Compound  Case  Theory  Remark  Result
non-crystalline SiO$_2$ with 4.1 surface OH groups per square nanometer  tricarbonyl(cycloheptatriene)molybdenum adsorbed on a full inhibitor layer of butylphosphonic acid (bound by BuPO3H2 + OH* → PC4H10O3* + H2O; 3.4 per nm²), 1.45 nm² cell, gas at 10 Pa  transition-state theory on ωB97M-V//r2SCAN+rVV10  not checked against measurements; one patch of a glass that a learned potential made; the slab has a lower form; with estimated vibrations  log10 of the equilibrium site occupancy (fraction of sites) by the intact molecule at 250 °C, neglecting reactions -8.0
clean W(110)  tetrakis(tert-butoxo)hafnium adsorbed on a full inhibitor layer of 3-hexyne (bound by hexyne → C6H9* + ½ H2; 3.4 per nm²), less one molecule per cell,, 1.48 nm² cell, gas at 10 Pa  transition-state theory on optB88-vdW//r2SCAN+rVV10  not checked against measurements; its electronic state is in doubt; with estimated vibrations  log10 of the equilibrium site occupancy (fraction of sites) by the intact molecule at 250 °C, neglecting reactions -4.7
bare Mo(110)  (benzene)(1,3-cyclohexadiene)ruthenium adsorbed, 1.12 nm² cell, gas at 10 Pa  transition-state theory on r2SCAN+rVV10  crowded by its periodic images; the adsorbed molecule has a nearly broken bond  log10 of the equilibrium site occupancy (fraction of sites) by the intact molecule at 250 °C, neglecting reactions 0.0
non-crystalline HfO$_2$ with 6.7 surface OH groups per square nanometer  tetrakis(dimethylamido)hafnium adsorbed on a full inhibitor layer of methanethiol (bound by MeSH + OH* → CH3S* + H2O; 3.3 per nm²), less one molecule per cell,, 1.19 nm² cell, gas at 10 Pa  transition-state theory on HSE06-D3(BJ)//r2SCAN+rVV10  not checked against measurements; one patch of a glass that a learned potential made; with estimated vibrations  log10 of the equilibrium site occupancy (fraction of sites) by the intact molecule at 250 °C, neglecting reactions -1.7
amorphous Al2O3 with 7.2 OH per nm²  1,2-ethanedithiol adsorbed, 1.11 nm² cell, gas at 10 Pa  transition-state theory on r2SCAN+rVV10  not checked against measurements; one patch of a glass that a learned potential made; the slab has a lower form  log10 of the equilibrium site occupancy (fraction of sites) by the intact molecule at 250 °C, neglecting reactions -4.5
amorphous Si$_3$N$_4$ with 4.3×10¹⁴ cm⁻² NH$_2$ and 4.3×10¹⁴ cm⁻² NH  methylsilane adsorbed, 1.16 nm² cell, gas at 10 Pa  transition-state theory on ωB97M-V//r2SCAN+rVV10  not checked against measurements; one patch of a glass that a learned potential made; the slab has a lower form  log10 of the equilibrium site occupancy (fraction of sites) by the intact molecule at 250 °C, neglecting reactions -7.8
pristine TiN(100)  MoCl5 adsorbed on a full inhibitor layer of 1-hexyne (bound by BuCCH → C6H9* + ½ H2; 5.6 per nm²), less one molecule per cell,, 1.78 nm² cell, gas at 10 Pa  transition-state theory on rev-vdW-DF2//r2SCAN+rVV10  not checked against measurements; the adsorbed precursor is ionized, so this holds only at about one per cell; with estimated vibrations  log10 of the equilibrium site occupancy (fraction of sites) by the intact molecule at 400 °C, neglecting reactions -4.2
Cu2O(100) with 5.6 bridging OH per nm² (a model of copper's native oxide)  HfCl4 adsorbed on a full inhibitor layer of butylphosphonic acid (bound by BuPO3H2 + OH* → PC4H10O3* + H2O; 5.6 per nm²), 1.43 nm² cell, gas at 10 Pa  transition-state theory on optB88-vdW//r2SCAN+rVV10  not checked against measurements; with estimated vibrations  log10 of the equilibrium site occupancy (fraction of sites) by the intact molecule at 250 °C, neglecting reactions -9.4